Calculated properties

[rVV10] litharge (OPb), lutetium dopant on a lead site, 1/16 substitution (remark: doubtful: the moment doesn't fit the electron count, so bands are partly filled on this k-mesh): net spin magnetization integrated over the cell = 0.852 μ_B, maximum local spin moment = 0.046 μ_B
[HISS] (112̄0)-oriented CoNi₂Ru surface in P6̄m2, t_film = 7.6 Å (remark: doubtful: the run may have ended in a false, metastable or unconverged electronic or spin state): workfunction = 4.06 eV
[SevenNet-l3i5 (machine-learned potential)] Cd₄FeOTe₄ in I4̄: shear modulus (VRH average) = 10.23 GPa, Hill-averaged Young's modulus = 27.96 GPa, elastic stiffness c11 = 45.25 GPa, elastic stiffness c12 = 28.12 GPa, elastic stiffness c13 = 31.16 GPa, elastic stiffness c33 = 43.35 GPa
[PET-OMat-S (machine-learned potential)] Hf₂Ni₂Si₆TiW in Cm: bulk elastic modulus = 142 GPa
[HSEsol] (100)-oriented AuBaMg₂Pt surface in I4mm, t_film = 8.7 Å (remark: doubtful: it includes the strain energy of another functional's geometry): surface energy σ = 0.87 J/m²
[PET-OMAD-S (machine-learned potential)] Sc6As3SeS2 in C2/m, neutral Sc vacancy (next to 3 As and 3 S), 36-atom cell, from the pure elements: formation energy E_f = 2.87 eV
[r²SCAN] InBiO2, (10-10) film, about 9 Å thick (on the ordered crystal's own axes), with Sb for the outermost Bi (remark: doubtful): density of electronic states g(E) within roughly 0.2 eV on either side of the Fermi level = 0.170 states/eV per atom
[HSE12] (112̄0)-oriented AuCsF₆ surface in R3̄m, t_film = 4.0 Å: EA = 5.46 eV
[PBEsol] AlPd₉Ti₂ in P4/mmm, tin dopant on an aluminum site, 1/4 substitution: density of electronic states g(E) within roughly 0.4 eV on either side of the Fermi level = 0.443 states/eV per atom
[HSE06] CdO₆SnW in P4₂nm, neutral missing oxygen atom (3-fold site), 36-atom host supercell: calculated max. energy gap near E_F = 1.993 eV, calculated energy of the lowest unoccupied state relative to the highest occupied state = 1.993 eV
[r²SCAN] CoF₆Pt in P3̄1c, neutral missing platinum atom, 48-atom host supercell: net spin magnetization integrated over the cell = 22 μ_B, maximum local spin moment = 2.903 μ_B
[r2SCANh] AgO₃Te in P2₁/m, bromine dopant on a tellurium site (6-fold site), 1/8 substitution: calculated max. energy gap near E_F = 1.359 eV, calculated energy of the lowest unoccupied state relative to the highest occupied state = 1.124 eV, net spin magnetization integrated over the cell = 1 μ_B, maximum local spin moment = 0.413 μ_B
[GW (G₀W₀@r2SCAN)] (111)-oriented ordered Mg₂Si₀.₂₅Sn₀.₇₅ surface in Pm3̄m, t_film = 11.5 Å: calculated minimum direct band gap = 0.811 eV
[PBEsol] alpha-P₂W, neutral missing phosphorus atom (6-fold site), 36-atom host supercell: density of electronic states g(E) within roughly 0.4 eV on either side of the Fermi level = 0.396 states/eV per atom
[HSE12s] Al₄Co₈Sc₃Zr in Pm3̄m: calculated band-gap energy = 0.00 eV
[PBEsol] (100)-oriented CaGa₃Mg surface in I4̄m2, t_film = 4.2 Å: density of electronic states g(E) within roughly 0.2 eV on either side of the Fermi level = 0.437 states/eV per atom